First-principles data

rev-vdW-DF2 run on SiF2I2 adsorbed on Si/Ti-terminated Ti5Si3(0001) (remark: this method missed its lab check; the program warned about an electronic state; an adsorbate has partly split) finished: E_ads (negative if bound) = -2.69 eV, formation energy relative to HF(g), SiH4(g), HI(g) and H2(g) = -6.45 eV
vdW-DF2 run on EtSH adsorbed on Cu(100), with half a layer of Cl in fourfold hollows (c(2×2)), coverage 0.99 per nm², intact (remark: not checked against measurements) finished: adsorption energy E_ads (negative = exothermic) = -0.32 eV
rev-vdW-DF2 run on HCHO on EtCp-precovered Ir(111) (1.9 EtCp/nm²), 1.61 nm² cell (remark: this method missed its lab check on clean surfaces) finished: E_ads (negative if bound) = -1.01 eV
r2SCAN+rVV10//rev-vdW-DF2 run on CH3CH2OH adsorbed on Rh(111) precovered with 3.0 CH2CHCH2 per nm², 1.01 nm² cell (remark: the same calculation in rev-vdW-DF2 missed its lab check on clean surfaces; the slab's lower magnetic state isn't used) finished: E_ads (negative if bound) = -0.72 eV
r2SCAN+rVV10 run on atomic N adsorbed on Si(111), with one OH on each top Si atom, coverage 0.87 per nm² (remark: not checked against measurements; a self-trapped state could be lower; the gap nearly closes, so it's sensitive to the cell and method; an idealized termination; a bond of the surface opens) finished: adsorption energy E_ads (negative = exothermic) = -4.54 eV, adsorption energy referenced to half a gas-phase N2 molecule = 0.25 eV
RPBE//rev-vdW-DF2 run on AlH3(N(CH3)3) adsorbed on Al/Cu-terminated η2-CuAl(001) (axes b < c < a) (remark: the same calculation in rev-vdW-DF2 missed its lab check) finished: E_ads (negative if bound) = -1.30 eV, ΔE_form (ref. Al(s), CH4(g), NH3(g), H2(g)) = 2.07 eV
RPBE-D3//r2SCAN+rVV10 run on HCOOH on rutile SnO2(110) with a fluorinated surface of 4.7 terminal and 4.7 bridging F per nm², coverage 0.78 per nm², intact (remark: not checked against measurements; depends on the slab's thickness) finished: adsorption energy E_ads (negative = exothermic) = -0.25 eV
HSE06-D3//r2SCAN+rVV10 run on Ta(NMe2)5 adsorbed on fluorinated bixbyite Y2O3(111), with 3.1 bridging F per nm², coverage 0.52 per nm², intact (remark: not checked against measurements) finished: adsorption energy E_ads (negative = exothermic) = -1.66 eV
HSE06-D3//r2SCAN+rVV10 run on RuCp2 adsorbed on amorphous Ta2O5 with 4.7 OH per nm², coverage 0.79 per nm², intact (remark: not checked against measurements; one small patch, and a learned potential made the glass; the surface is metastable, as it has a lower form) finished: adsorption energy E_ads (negative = exothermic) = -1.29 eV
rev-vdW-DF2//r2SCAN+rVV10 run on CH4 adsorption complex on an isolated two-dimensional MoSe2 single layer, coverage 0.66 per nm², intact (remark: not checked against measurements) finished: adsorption energy E_ads (negative = exothermic) = -0.11 eV
rev-vdW-DF2//r2SCAN+rVV10 run on EtOH adsorbed on 4H-SiC(000-1), with one H on each top C atom, coverage 1.02 per nm², intact (remark: not checked against measurements) finished: adsorption energy E_ads (negative = exothermic) = -0.26 eV
r2SCAN+rVV10 run on RuCp2 adsorbed on fluorinated wurtzite ZnO(0001), with 5.6 bridging F per nm², coverage 0.92 per nm², intact (remark: not checked against measurements; the slab has an unscreened polarization field; a bond of the surface opens) finished: adsorption energy E_ads (negative = exothermic) = -1.31 eV
optB88-vdW//rev-vdW-DF2 run on MoCl4 on CO-precovered Mo(321) (7.2 CO/nm²), 1.11 nm² cell (remark: the same calculation in rev-vdW-DF2 missed its lab check on clean surfaces; the layer rearranges into a higher form than its reference, and a lower one may exist) finished: E_ads (negative if bound) = -3.80 eV
r2SCAN+rVV10//rev-vdW-DF2 run on Si3H8 at Si-terminated MoSi2(112) (tetragonal polymorph) precovered by 4.0 PF3 per nm², 1.24 nm² cell (remark: the same calculation in rev-vdW-DF2 missed its lab check on clean surfaces; the surface itself rearranges; the layer rearranges into a lower form than its reference; an adsorbed state may be short-lived; the layer has a lower arrangement that the search missed; the search may have missed a lower arrangement of the layer) finished: E_ads (negative if bound) = -0.54 eV, adsorption energy difference from the bare surface (positive if weaker) = -0.02 eV
optB88-vdW//rev-vdW-DF2 run on CH3 adsorbed on Al-terminated γ-TiAl(110) precovered with 17.5 Al per nm², 1.37 nm² cell (remark: the same calculation in rev-vdW-DF2 missed its lab check on clean surfaces) finished: E_ads (negative if bound) = -2.17 eV, adsorption energy difference from the bare surface (positive if weaker) = -0.29 eV
RPBE//rev-vdW-DF2 run on BF3 on Pt(111) (remark: the same calculation in rev-vdW-DF2 missed its lab check) finished: E_ads (negative if bound) = 0.11 eV, formation energy relative to HF(g), BH3(g) and H2(g) = -3.69 eV
r2SCAN+rVV10//rev-vdW-DF2 run on Si2H6 adsorbed on Si-terminated IrSi(011) (axes b < a < c) precovered with 4.4 PF3 per nm², 1.57 nm² cell (remark: the same calculation in rev-vdW-DF2 missed its lab check on clean surfaces) finished: E_ads (negative if bound) = -0.36 eV
optB88-vdW//rev-vdW-DF2 run on atomic I adsorbed on Si-terminated Mo3Si(110) precovered with 14.8 F per nm², 1.35 nm² cell (remark: the same calculation in rev-vdW-DF2 missed its lab check on clean surfaces; the surface itself rearranges; the layer has a lower arrangement that the search missed; may include a further rebuilding of the surface) finished: E_ads (negative if bound) = -2.19 eV
rev-vdW-DF2 run on AlH(CH3)2 adsorbed on the N(CH3)2-precovered (4.3 nm⁻²), Al/Sc-terminated Al3Sc(111) surface, 1.16 nm² cell (remark: this method missed its lab check on clean surfaces) finished: E_ads (negative if bound) = -1.55 eV
r2SCAN+rVV10//rev-vdW-DF2 run on NiCp(NO) adsorbed on Al/Ni-terminated NiAl(110) precovered with 6.4 CH3 per nm², 0.94 nm² cell (remark: the same calculation in rev-vdW-DF2 missed its lab check on clean surfaces) finished: E_ads (negative if bound) = -1.94 eV, adsorption energy difference from the bare surface (positive if weaker) = 0.57 eV
ωB97M-V//r2SCAN+rVV10 run on MeOH adsorbed on fluorinated anatase TiO2(001), with 4.7 terminal F per nm², coverage 0.78 per nm², intact (remark: not checked against measurements; the real surface's reconstruction is left out) finished: adsorption energy E_ads (negative = exothermic) = -1.22 eV
optB88-vdW//rev-vdW-DF2 run on TiF4 on Al-terminated Al3Ti(110) with 5.7 preadsorbed C2H5 per nm², 1.4 nm² cell (remark: the same calculation in rev-vdW-DF2 missed its lab check on clean surfaces; the surface itself rearranges; the layer rearranges into a higher form than its reference, and a lower one may exist; an adsorbed state may be short-lived) finished: E_ads (negative if bound) = -0.84 eV, adsorption energy difference from the bare surface (positive if weaker) = 1.63 eV
rev-vdW-DF2 run on atomic Cl adsorbed on Si-terminated NiSi2(111) precovered with 3.5 CH3 per nm², 1.15 nm² cell (remark: this method missed its lab check on clean surfaces) finished: E_ads (negative if bound) = -3.54 eV, adsorption energy difference from the bare surface (positive if weaker) = 0.03 eV
r2SCAN+rVV10//rev-vdW-DF2 run on SiH3CH3* on Si-terminated RhSi(011) (MnP prototype, b < a < c) at a preadsorbed Rh coverage of 20.2 nm⁻², 1.58 nm² cell (remark: the same calculation in rev-vdW-DF2 missed its lab check on clean surfaces; it may split as it lands) finished: E_ads (negative if bound) = -1.48 eV, adsorption energy difference from the bare surface (positive if weaker) = -0.90 eV